First-principles data

With transition-state theory on r2SCAN+rVV10 (no better than guessing on published processes), we obtain for the initial uptake of MoCl5 with no inhibitor on bare Mo(110) versus 4H-SiC(0001), with one OH on each top Si atom (p_precursor = 10 Pa) (remark: this method missed its lab check on sticking probabilities; first steps on ideal surfaces, not a film's selectivity; this approach missed its lab check on selectivity; uptake on Mo(110) may be too high; uptake on hydroxylated SiC may be too high) a log10 of the uptake rate on Mo(110) over that on hydroxylated SiC (250 °C) of 8.4, a log10 of the uptake rate on Mo(110) over that on hydroxylated SiC (400 °C) of 7.9 and a log10 of the uptake rate on Mo(110) over that on hydroxylated SiC (550 °C) of 7.6.